DFT results

- monoclinic MgRuGa2 in P21/c, (0 1 0) surface, 7.4 Å slab: r2SCAN meta-GGA density of states within about 0.2 eV of the Fermi level 0.430 states/eV per atom
- tetragonal Zr4CuNi in I422: HSE06 hybrid DFT calculated band gap 0.0 eV
- monoclinic BiSb3Se2Te4 in Pm: PET-OMAD-S+D3(BJ) (machine-learned potential) volume 28 Å³ per atom
- orthorhombic ordered InTe0.5S0.5 in Ima2: HISS (remark: doubtful: the cell and its end members may not have kept one structure) energy of mixing from InTe and InS in the I4/mcm structure 25.92 meV/atom
- cubic TiTaWAl in F-43m: EAM (force field) shear modulus (Hill average) 46.02 GPa, Young's modulus (Hill average) 125.6 GPa, elastic constant C11 186.5 GPa, elastic constant C12 137.9 GPa, elastic constant C44 70.49 GPa, Poisson's ratio (Hill average) 0.364
- trigonal SrMg2P2O8 in P-3, (10-11) surface, 7.8 Å slab: r2SCAN meta-GGA electron affinity 1.7 eV
- AgSO4 in I-4, (100) surface, 11.7 Å film: DFT-LDA work function 7.6 eV
- rhombohedral Pd2Sn4Sb in R-3m, neutral Sn-on-Sb antisite defect, simulation box of 28 atoms: r2SCAN meta-GGA density of states within about 0.4 eV of the Fermi level 0.429 states/eV per atom
- Nb8Pd in Fmmm, (001) surface, 6.9 Å film: DFT (PBEsol) surface energy 2.7 J/m²
- In7GaSe8, neutral Ga-on-Se antisite (site 3 of 4) in a sheet, 32-atom cell: DFT (PBEsol) (remark: doubtful) net spin moment of the cell 0.333 μB, largest spin moment on one atom 0.056 μB
- Sc4FeCo3, (100)-cut slab, approximately 9 Å thick, {110} in cubic notation: r2SCAN meta-GGA (remark: doubtful) magnetic moment 0.4 μB per atom
- BaSr3Sn2O8 in Amm2: rigid-ion Morse (force field) volume 15 Å³ per atom